DFT results

trigonal HgTe (space group P3221, no. 154) was studied in PBE, where its calculated minimum direct energy gap equals 0.630 eV. As measured, HgTe (zincblende, F-43m) has a band gap of 0.0 eV (298 K, zero-gap, direct).